r²SCAN predicts that the (100) facet of tungsten disilicide (space group I4/mmm, #139) (C11b crystal cleaved along a stepped path, 16.1 Å slab model with a 3.21 Å × 15.60 Å periodic cell, Si atom 1.44 Å deeper than the outermost atom) has a partial charge from Bader analysis of 0.02 e and a nearest Si–W separation of 2.512 Å.

PBE0-D3(BJ)//ωB97X-D3(BJ) gives the gas-phase reaction e + CuF(OH) → Cu(OH) + F⁺ + 2e (remark: not checked against measurements; the double hybrid and the other functionals disagree) a 0 K thermochemical threshold energy of 21.37 eV.

HSE06 ΔSCF on r²SCAN+rVV10 geometries predicts that an Al atom (bonded to 2 C and Cl, and to O of the surface) of intact adsorbed AlMe2Cl on amorphous InGaZnO4 surface with OH at an areal density of 6.9 nm⁻² (surface coverage 0.86 nm⁻²) (remark: not checked against measurements; one small patch, and a learned potential made the glass; the surface is metastable, as it has a lower form; a bond of the surface opens) has an Al 2p3/2 core-electron binding energy shift (ΔCEBE) relative to Al attached to 2 C and Cl in an isolated (CH3)2AlCl molecule of -2.12 eV.

PBEsol gives W_3 supported on bare W2N(001) with the tetragonal β-Mo2N structure (energetically preferred flat adsorption geometry) (remark: the surface is metastable, as it has a lower form) a r_min(W-W) within the cluster of 2.56 Å, a d_min to surface N of 1.97 Å, a net Bader charge of the cluster of 0.05 e, a total Hirshfeld spin moment of the cluster of 0.5 Bohr magnetons and a cluster–support adhesion energy, E_adh (gas-phase cluster fixed in the adsorbed geometry as reference, positive for binding) of 14.79 eV.

r²SCAN-D4//ωB97X-D3(BJ) predicts that the gas-phase reaction between MoO2Br2 and HCHO yielding the addition product Mo(HCOO)(OH)Br2 (remark: not checked against measurements) has an enthalpy of the singlet transition state for step 2 of 2 relative to the separated reactants at 298 K of 169.2 kJ mol⁻¹.

LAK on r²SCAN geometries gives a Ga atom (bonded to 4 O at 1.85 to 1.89 Å) in amorphous Ga2O3 (defect-free, quenched sample 3) (remark: such values missed their lab check; a learned potential made the glass) a ⁷¹Ga C_Q of 2.2 MHz.

RPBE gives W(110), with half a layer of O in threefold hollows (2×1) an electron work function of 5.00 eV.

RPBE//rev-vdW-DF2 gives the surface reaction CH3(ads) → CH2(ads) + H(ads) on C49-TiSi2(021) with Si termination (lattice parameters a < c < b) a forward activation barrier from the adsorbed reactant of 1.01 eV.

ωB97M-V/SMD//B3LYP-D4 predicts that the third transition state in the aqueous cleavage of the Si-Cl bond of SiCl3-Cl by water (3 further explicit waters, in pure water, associative path; at this point: Si-Cl breaks) has a Wiberg bond index of the Si–Cl bond to the leaving group of 0.41, a q_IAO(central Si) of 1.31 e and an IAO-derived partial atomic charge on the Cl being displaced of -0.59 e.

r²SCAN+rVV10 gives w-Al0.67Sc0.33N:B with B at 12.5% of cation sites (zero stress, one Al26Sc16B6N48 special quasirandom structure (SQS)) an average Born effective charge of N perpendicular to the c axis of -2.80 e and a mean Z*_33 of N (3 ∥ c) of -2.90 e.

ωB97M-V//ωB97X-D3(BJ) predicts that gaseous ZrOCl (name: chlorooxozirconium) has an E(cation, optimized) − E(cation, neutral geometry) of -0.10 eV.

r²SCAN predicts that an O atom (bonded to 2 In and 2 Zn; 3.62 Å from the defect) at an O vacancy holding one H (charge +1; as H on metal; the missing O was bonded to 2 In, 1 Ga and 1 Zn; nearest metals In at 2.0 Å, In at 2.2 Å, Ga at 2.3 Å, Zn at 2.9 Å and Ga at 3.3 Å) in a-InGaZnO (In:Ga:Zn = 3:1:2) (remark: not checked against measurements; a learned potential made the glass; without the cell's charged background, about 0.2 eV higher per unit of positive charge; with the core hole its sign may differ) has an initial-state O 1s core-level shift (CLS) from the mean O binding energy in the defect-free film of 0.17 eV and an initial-state O 1s core-level binding energy shift relative to the same atom in the defect-free structure of -0.30 eV.

HISS predicts that interstitial H in amorphous In-Zn oxide (In:Zn = 1:1) (162-atom sample no. 6, Fermi level at the conduction band minimum, against ½H2) (remark: a learned potential made the glass; not checked against measurements) has a ΔE_f of the most stable configuration among the sites, q = +1 of -0.86 eV and a most-stable-site formation energy (charge -1, only hydridic H counted at -1) of 0.22 eV.

r²SCAN+rVV10 predicts that a surface Si atom (bonded to 3 Si, and to I of the adsorbate; 0.5 Å below the adsorbate-free surface's top heavy atom) beside intact adsorbed SiH2I2 on unpassivated silicon (100) in the p(2×2) tilted-dimer structure (surface coverage 0.85 nm⁻²) (remark: at best metastable, as a reacted form is lower) has a minimum bond distance r_min(Si–Si) of 2.35 Å, a max. Si-Si bond distance of 2.41 Å and a substrate–adsorbate bond distance d(Si–I) of 2.82 Å.

rev-vdW-DF2 predicts that Ru in place of one Si atom in the top plane of the Si-terminated TaSi2(10-12) surface (Ru relaxes off the site) has a perpendicular height of ruthenium measured from the outermost atoms of the clean surface of 0.09 Å, a deviation of the ruthenium atom from the regular lattice position of 1.10 Å, a nearest Ru–Si separation of 2.31 Å, a nearest Ru–Ta separation of 2.52 Å, a partial charge on Ru from Bader analysis of -0.92 e and a maximum relaxation distance of any host atom of 0.26 Å.

rev-vdW-DF2//r²SCAN+rVV10 predicts that the reaction [C2H3O2]* + Ru(acac)3 → acac* + [C2H3O2]Ru(acac)2 (Ru(acac)3 = tris(acetylacetonato)ruthenium) at a full inhibitor layer of acetic acid (bound by AcOH + NH2* → C2H3O2* + NH3; 4.3 per nm²) on a-Si3N4 slab terminated by NH2 (4.3 nm⁻²) and NH (4.3 nm⁻²) (in-plane cell area 1.16 nm²) (remark: not checked against measurements; from a constrained structure, not a true saddle; its edge-sharing tetrahedra may be unusually reactive; one patch of a glass that a learned potential made; the slab has a lower form) has an energy of the transition state with respect to the separated reactants of 3.37 eV.

B2GP-PLYP-D3(BJ)//ωB97X-D3(BJ) predicts that the gas-phase dissociation AlF3(OMe2) → AlF2(OMe2) + F (remark: not checked against measurements) has a D_0 of 7.10 eV.

HSE06 + Boltzmann transport with a constant mean free path predicts that SnRhHf (space group P-62c, #190) (r²SCAN geometry) (remark: the same calculation in r2SCAN missed its lab check; so anisotropic that a polycrystal's value can lie far from the mean) has an ordinary R_H (B ∥ a, B → 0, 295 K) of -3.88 ×10⁻¹⁰ m³/C, an initial slope dρ_H/dB of the ordinary Hall resistivity at 295 K for B ∥ c (negative if electron-like) of -33.6 ×10⁻¹⁰ m³/C and an orientation-averaged normal Hall coefficient at 295 K (low field, negative for n-type conduction) of -13.8 ×10⁻¹⁰ m³/C.

r²SCAN+rVV10 predicts that wurtzite GaN with Lu on 33.3% of the cation sites (stress-free, one quasi-random Ga32Lu16N48 cell, single domain) (remark: not checked against measurements) has an elastic modulus C11 of 261 GPa, an elastic modulus C12 of 135 GPa, an elastic modulus C13 of 122 GPa, an elastic modulus C33 of 225 GPa and an elastic modulus C44 of 71 GPa.

r²SCAN gives carbon at the oxygen position neighboring tin at the hafnium position in monoclinic hafnium oxide (space group P21/c, #14) (charge +2, at a 3-fold site of O, C1 symmetry, local vibrational mode: the 3rd highest of 3) a proportion of the vibrational mode's kinetic energy localised on the carbon of the defect of 0.61, a normalized kinetic energy distribution (KED) weight in the mode for a neighboring O atom 1.44 Å away from the defect's C of 0.20, a normalized kinetic energy distribution (KED) weight in the mode for a neighboring O atom 1.39 Å away from the defect's C of 0.07 and a normalized kinetic energy distribution (KED) weight in the mode for a neighboring O atom 1.45 Å away from the defect's C of 0.04.

RPBE predicts that molybdenum disilicide (space group I4/mmm, #139) (C11b-type structure, compressive loading in the [100] direction, uniaxial stress state) has a true compressive stress at 0.8% compression of 2.84 GPa, a true compressive stress at 2% compression of 7.20 GPa, a true compressive stress at 4% compression of 14.8 GPa, a true compressive stress at 6% compression of 22.9 GPa, a true compressive stress at 8% compression of 30.8 GPa and a true compressive stress at 10% compression of 38.3 GPa.

optB88-vdW//rev-vdW-DF2 gives Al(acac)(CH3)2 adsorbed on Ru(0001) (acac: acetylacetonate) (remark: the same calculation in rev-vdW-DF2 missed its lab check on binding energies; a pose with a barely broken bond is lower; some starts fell apart, so it may be short-lived) a harmonic free energy of adsorption at 10 Pa and 200 °C of -0.58 eV, a harmonic free energy of adsorption at 10 Pa and 300 °C of -0.23 eV and a harmonic free energy of adsorption at 10 Pa and 400 °C of 0.11 eV.

DD-PBE0 predicts that Cl_i defect in amorphous In-Ga-Zn oxide, cation ratio In:Ga:Zn = 1:4:1 (site that at charge -1 holds Cl as chloride bridging one Zn cation at 2.46 Å and two In cations at 2.79 and 2.89 Å, Fermi energy at the conduction band bottom, half of one Cl2 molecule as reference) (remark: a learned potential made the glass; not checked against measurements; one site in one model; includes a lasting rearrangement of the glass) has a ΔE_f (charge -1) of -1.07 eV.

RPBE//r²SCAN+rVV10 gives the etch step *IrF4 + *F → IrF5(g) (the Ir is an adatom, and takes F from the terrace) on Ir(111) with 8.8 F per nm² on its terrace (1.02 nm² cell) (remark: not checked against measurements; its electronic state is in doubt; the open-shell product is less sure) an energy of the desorbed gaseous product relative to its adsorbed state of 0.99 eV.